Computed values

| formula | space group | method | remark | result |
|---|---|---|---|---|
| Ba4SbBr5 | C2/m | SevenNet-l3i5 (machine-learned potential) | - | G_VRH 7.32 GPa; Hill Young's modulus EH 18.94 GPa; Poisson's ratio νH in the Hill approximation 0.294; polycrystalline longitudinal elastic wave velocity vl 2.459 km/s; isotropic aggregate VS 1.327 km/s; θD from the mean sound velocity 126.1 K |
| La3CuTiS7 | P63 | SevenNet-0 (machine-learned potential) | - | G_VRH 20.86 GPa; Hill Young's modulus EH 55.26 GPa; elastic tensor component C11 81.17 GPa; elastic tensor component C12 34.88 GPa; elastic tensor component C13 42.81 GPa; elastic tensor component C33 69.03 GPa |
| AgBa4P | P2/m | PET-OMat-S (machine-learned potential) | - | G_VRH 4.54 GPa; Hill Young's modulus EH 11.98 GPa; Poisson's ratio νH in the Hill approximation 0.320; polycrystalline longitudinal elastic wave velocity vl 2.152 km/s; isotropic aggregate VS 1.108 km/s; θD from the mean sound velocity 99.28 K |
| AlPt7 | Fm-3m | PET-OMAD-S (machine-learned potential) | - | G_VRH 68.38 GPa; Hill Young's modulus EH 188.0 GPa; elastic tensor component C11 309.4 GPa; elastic tensor component C12 219.3 GPa; elastic tensor component C44 90.43 GPa; Poisson's ratio νH in the Hill approximation 0.374 |
| Sn5CdTe6 | C2/m | MACE-MPA-0 (machine-learned potential) | - | G_VRH 18.76 GPa; Hill Young's modulus EH 48.38 GPa; Poisson's ratio νH in the Hill approximation 0.290; polycrystalline longitudinal elastic wave velocity vl 3.160 km/s; isotropic aggregate VS 1.719 km/s; θD from the mean sound velocity 179.7 K |
| Ru6Ag6CuNi3 | Fmm2 | SevenNet-l3i5 (machine-learned potential) | - | G_VRH 27.60 GPa; Hill Young's modulus EH 78.34 GPa; Poisson's ratio νH in the Hill approximation 0.419; polycrystalline longitudinal elastic wave velocity vl 4.339 km/s; isotropic aggregate VS 1.619 km/s; θD from the mean sound velocity 223.2 K |
| Au8Ag | I4/mmm | EAM (force field) | - | G_VRH 29.44 GPa; Hill Young's modulus EH 83.23 GPa; elastic tensor component C11 211.3 GPa; elastic tensor component C12 120.2 GPa; elastic tensor component C13 149.8 GPa; elastic tensor component C33 181.1 GPa |
| Mg2Pd6B | Fm-3m | MACE-MPA-0 (machine-learned potential) | - | G_VRH 48.78 GPa; Hill Young's modulus EH 129.8 GPa; elastic tensor component C11 180.8 GPa; elastic tensor component C12 101.6 GPa; elastic tensor component C44 56.07 GPa; Poisson's ratio νH in the Hill approximation 0.331 |
| Ga3In2N5 | Cm | PET-OMat-S (machine-learned potential) | - | G_VRH 80.15 GPa; Hill Young's modulus EH 202.7 GPa; Poisson's ratio νH in the Hill approximation 0.264; Vickers hardness (empirical model) 12.10 GPa; polycrystalline longitudinal elastic wave velocity vl 6.291 km/s; isotropic aggregate VS 3.561 km/s |
| CrP2 | P-6m2 | DFT-LDA | - | G_VRH 84.25 GPa; Hill Young's modulus EH 214.2 GPa; elastic tensor component C11 199.7 GPa; elastic tensor component C12 96.10 GPa; elastic tensor component C13 102.5 GPa; elastic tensor component C33 515.4 GPa |
| Ga3InN2As2 | Cmm2 | PET-OMAD-S (machine-learned potential) | - | G_VRH 41.95 GPa; Hill Young's modulus EH 109.8 GPa; Poisson's ratio νH in the Hill approximation 0.309; Vickers hardness (empirical model) 6.334 GPa; polycrystalline longitudinal elastic wave velocity vl 5.054 km/s; isotropic aggregate VS 2.658 km/s |
| Ni5Mn4 | I4/mmm | PET-OMat-S (machine-learned potential) | not the ground state | G_VRH 80.38 GPa; Hill Young's modulus EH 197.8 GPa; elastic tensor component C11 248.0 GPa; elastic tensor component C12 24.86 GPa; elastic tensor component C13 95.16 GPa; elastic tensor component C33 175.0 GPa |